Calculated properties

At the MACE-MPA-0 (machine-learned potential) level, Ti2Ru6C (Fm-3m, No. 225) shows a volume of 14 A^3/atom.